Computed values

DFT (PBEsol) run on AgCuIn2Se4 (I-42m), (100)-oriented surface, thickness t = 11.8 Å finished: electron affinity = 5.20 eV
DFT (r2SCAN) run on RbSrSb (P4/nmm), (100) surface, 8.4 Å film finished: electron affinity = 2.37 eV